Computed values

DFT-PBEsol predicts that Al2ScInN4 (space group P2/m) (+0.8% uniaxial strain along [001]) (remark: doubtful) has an electron effective mass of 0.54 m_e.